Simulation summary

## ZnF + H → Zn + HF (all species adsorbed on Ru(0001))
rev-vdW-DF2 results
remark: this method puts whole depositions too far uphill
reaction energy (each species adsorbed separately): 0.90 eV

## the reaction N(CH3)2* + HCOOH* → HN(CH3)2* + HCOO* on Mo(111)
optB88-vdW//rev-vdW-DF2 results
remark: not checked against measurements
reaction energy (each species adsorbed separately): -0.50 eV

## surface reaction SiHF_ads → SiF_ads + H_ads on single-crystal Ir(111)
RPBE//rev-vdW-DF2 results
remark: not checked against measurements
reaction energy (each species adsorbed separately): -0.78 eV

## surface reaction CH3C(CH3)OH_ads → CH3C(CH2)OH_ads + H_ads on single-crystal Cu(111)
RPBE//rev-vdW-DF2 results
remark: not checked against measurements
reaction energy (each species adsorbed separately): -0.34 eV

## reaction Al(CH3CH(CH3)O)(CH3)* → Al(CH3CH(CH3)O)* + CH3* on Al-terminated γ-TiAl(110)
optB88-vdW//rev-vdW-DF2 results
remark: this method puts whole depositions too far uphill
reaction energy (each species adsorbed separately): 0.91 eV

## amorphous SiO2 with 4.1 OH/nm², reaction O-H* + SiMe(NMe2)3 → O-SiMe(NMe2)2* + HNMe2 (SiMe(NMe2)3 = tris(dimethylamino)(methyl)silane), 1.45 nm² of surface per supercell
HSE06-D3(BJ)//r2SCAN+rVV10 results
remark: not checked against measurements; one patch of a glass that a learned potential made; the slab has a lower form
reaction energy (from the separated reactants to the adsorbed products): -1.61 eV
reaction energy (from the separated reactants to the separated products): -1.36 eV
desorption energy of the gaseous product: 0.25 eV

## surface reaction SiH3Br_ads → SiH3_ads + Br_ads on single-crystal W(110)
rev-vdW-DF2 results
remark: not checked against measurements
reaction energy (each species adsorbed separately): -1.03 eV